We ran harmonic transition-state theory on r²SCAN+rVV10//rev-vdW-DF2 on CH3CH(CH3)OH* → CH3CH(CH2)OH* + H* on Ir(111) precovered with 2.9 CH2CHCH2/nm² (cell cross-section 1.03 nm^2) (remark: the same calculation in rev-vdW-DF2 missed its lab check on clean surfaces' barriers; the layer rearranges into a higher form than its reference, and a lower one may exist; may be too fast, as any rise to the separated fragments isn't counted) and found that its log₁₀ of the forward rate constant k_f (s⁻¹) at 200 °C is 5.0, its log₁₀ of the forward rate constant k_f (s⁻¹) at 300 °C is 6.2 and its log₁₀ of the forward rate constant k_f (s⁻¹) at 400 °C is 7.1.

We ran LAK on r²SCAN geometries on F-43m GaSb containing 5.5×10²⁰ cm⁻³ of Si_Sb defects (3.12% of Sb sites) (periodically repeated neutral impurity, at the pure host's r2SCAN+rVV10 lattice constants, SOC not included) (remark: not checked against measurements) and found that its no. of itinerant holes per dopant atom is 1.

We ran LAK on r²SCAN geometries on a Zn atom (bonded to 5 O; 3.43 Å from the defect) at an O vacancy (charge +2; the missing O was bonded to 3 In; nearest metals In at 1.9 Å, In at 2.2 Å, In at 2.5 Å, In at 3.0 Å and In at 3.2 Å) in amorphous oxide of In and Zn in the atomic ratio 2:1 (remark: such values missed their lab check; a learned potential made the glass) and found that its nuclear quadrupole coupling constant C_Q of ⁶⁷Zn is 27.0 MHz.

We ran rev-vdW-DF2 on r²SCAN+rVV10 geometries on the reaction Si-O + HCl → Si-Cl + H-O of one molecule with one Si-O bond in densified amorphous SiO2 (at one 1.64 Å bond picked for a low transition state, with the attacked Si bonded to 4 O, and the leaving O to 2 Si at an angle of 133° to the bond) (remark: the same calculation in r2SCAN+rVV10 missed its lab check on reaction energies; the glass is a bond-switching model) and found that its energy of the product minus that of the free molecule plus the empty glass is 0.55 eV.